First-principles data

Mg2ZnBN3 [P63/mmc] (-0.75% biaxial strain in the (0001) plane) was studied in PET-OMat-S (machine-learned potential), where its strain energy Es equals 1.087 meV/atom and its average in-plane stress (σxx + σyy)/2 (tensile > 0) equals -1.904 GPa.